DFT results

Si on Ga's site with added H near the interface of Al2O3 on GaN(0001), 6.1 Å into the GaN from interface 1, the Ga face, (0001), of GaN against Al2O3
functional: HSE06 hybrid DFT
remark: one site in one model; the passivant doesn't stay bonded at the defect; not checked against measurements
binding energy (positive if bound) relative to interstitial H 5.1 Å into the GaN (Fermi level at the VBM of GaN): -0.32 eV
binding energy (positive if bound) relative to interstitial H 5.1 Å into the GaN (Fermi level at mid-gap of GaN): -0.32 eV